According to r2SCAN + SOC, As₂S₃O₁₂ in P2₁/c has a r2SCAN+SOC band gap of 5.29 eV.
At the r²SCAN level, TaVNiIr in Pmmm shows an average partial charge on tantalum by Bader partitioning of 1.13 e, an average partial charge on vanadium by Bader partitioning of 0.97 e, an average partial charge on nickel by Bader partitioning of -0.53 e and an average partial charge on iridium by Bader partitioning of -1.57 e.
At the r²SCAN level, ScMg₂In in P4/mmm shows an electronic density of states at the Fermi level N(E_F) of 0.52 per eV per atom.
At the r2SCAN+rVV10 level, C14H13NO5 in P-1 shows a Bader volume averaged over C sites of 9.6 Å3, a Bader volume averaged over H sites of 5.5 Å3, a Bader volume averaged over O sites of 16.1 Å3 and a Bader volume averaged over N sites of 7.0 Å3.
At the r²SCAN level, La₂Cu₄Ga₃Ge in P4̄m2 shows a reflectance at 450 nm of 50 %, a reflectance at 550 nm of 54 %, a reflectance at 633 nm of 57 % and a reflectance at 650 nm of 58 %.
According to r2SCAN+rVV10, Ag(C₈H₆ON₄S)(PF₆) in Cm has a silver electric field gradient (V_zz) of 16.0 ×10²¹ V/m², an electric field gradient asymmetry η at the silver nucleus of 0.23, a phosphorus electric field gradient (V_zz) of -0.99 ×10²¹ V/m², an electric field gradient asymmetry η at the phosphorus nucleus of 0.16, an oxygen electric field gradient (V_zz) of 16.0 ×10²¹ V/m² and an electric field gradient asymmetry η at the oxygen nucleus of 0.13.
At the r2SCAN+rVV10 level, Li2AgBr2Cl in Cmc21 shows an unsigned quadrupole coupling constant (QCC) of Cl of 6.25 MHz and a highest Cl NQR frequency of 3.48 MHz.
At the r²SCAN level, Pd₃Sn₂S₂ in I2₁3 shows an ε″ (interband, 3 eV) of 12 and an ε″ (interband, 5 eV) of 6.1.